* Y3RhGa3Sn2, (10-10) film, about 12 Å thick (on the ordered crystal's own axes): DFT (PBEsol) work function 3.44 eV